The complex formed by a missing N atom and Be substituting for Al in wurtzite AlN (charge +2, Cs symmetry) was studied in RPBE at r2SCAN's lattice, where its mean bond length d_Be–N from the defect Be to its 3 nearest N atoms (72-atom host supercell, 1×1×1 k-mesh) equals 1.694 angstrom.